DFT results

clean strained Ge(001)-(2×1), ε∥ = −3.0%, neutral Bi atom on Ge's site, 1.20 nm² cell by rev-vdW-DF2//r2SCAN+rVV10 (remark: r2SCAN+rVV10 missed its lab check) => segregation energy from the ninth atomic layer to the second atomic layer (negative if favourable) -1.15 eV, segregation energy from the ninth atomic layer to the third atomic layer (between the dimer rows) (negative if favourable) -0.39 eV, segregation energy from the ninth atomic layer to the fourth atomic layer (between the dimer rows) (negative if favourable) -0.34 eV, segregation energy from the ninth atomic layer to the fourth atomic layer (under a dimer row) (negative if favourable) -0.29 eV, segregation energy from the ninth atomic layer to the sixth atomic layer (negative if favourable) -0.15 eV